First-principles data

Task: estimate the HSE06 hybrid DFT result for palladium replacing gallium in zinc-blende GaAs (space group F$\bar{4}$3m) (charge 0, spin 3/2, about Td symmetry, nucleus: As with 4 Ga at 2.45 to 2.46 Å, 6.18 Å from the atom with the most spin, mean of 12 alike) (remark: the ground state is unsure; the isotropic part lacks core polarization; in a test radical the isotropic part was over 25% off the all-electron value).
Answer: ⁷⁵As principal hyperfine coupling constant of smallest magnitude 8.35 MHz, intermediate-magnitude principal value of the ⁷⁵As hyperfine tensor 8.64 MHz and arsenic-75 hyperfine tensor eigenvalue with the largest absolute value 20.4 MHz